First-principles data

| Formula | Functional | Remark | Terrace hopping rate per path at 250 °C [s⁻¹] | Terrace hopping rate per path at 400 °C [s⁻¹] |
|---|---|---|---|---|
| isolated Rh adatom at the A step of stepped Cu(111) (square microfacet) | transition-state theory on PBEsol with r2SCAN+rVV10's prefactor | the same calculation in r2SCAN+rVV10 missed its lab check on barriers; the adatom is metastable, as it's lower once it enters or rearranges the surface; only a scale, as the barrier is under 3 kT | 2.5e+11 | 4e+11 |